| Compound | System | Theory | Remark | Transition-state energy referenced to the reactants at infinite separation [eV] | Transition-state energy relative to the adsorbed state [eV] | Transition-state energy difference between the inhibited and uninhibited surfaces (inhibited − uninhibited, each at its best site) [eV] |
|---|---|---|---|---|---|---|
| amorphous SiO2 film surface with an areal OH density of 4.1/nm² | reaction MoOF4 → MoOF3* + F* at a full inhibitor layer of (dimethylamino)trimethylsilane (bound by SiMe3(NMe2) + H* → SiC3H9* + C2H7N; 2.8 per nm²), 1.45 nm² cell | optB88-vdW//r2SCAN+rVV10 | not checked against measurements; an unconfirmed saddle; one patch of a glass that a learned potential made; the slab has a lower form | 0.58 | 1.16 | 0.81 |